Computed values

Compound, Symmetry, System, Theory, Result, experimental value
8H-SiC, -, at 5 GPa, PET-OMat-S (machine-learned potential), Tr(κL)/3 at 300 K 365.1 W/(m·K); basal-plane (⊥ c) lattice thermal conductivity at T = 300 K 416.6 W/(m·K); lattice contribution to the c-axis thermal conductivity at 300 K 262.2 W/(m·K); directionally averaged lattice thermal conductivity at 300 K without isotope scattering 413.6 W/(m·K), "SiC (4H, P63mc) at ambient pressure: thermal conductivity = 4.9 W/(cm K) (298 K, high purity), thermal conductivity = 345 W/(m K) (single crystal, along c, 300 K, semi-insulating); SiC (hexagonal α, P63mc) at ambient pressure: thermal conductivity = 490 W/(m K) (single crystal, in the basal plane, 298 K)"
Nb4C2SeSTe2, Cm, +0.5% biaxial strain in the (100) plane, r²SCAN+D3(BJ), maximum first-shell bond length around selenium 2.620 angstrom; (100) out-of-plane strain -0.260 %, -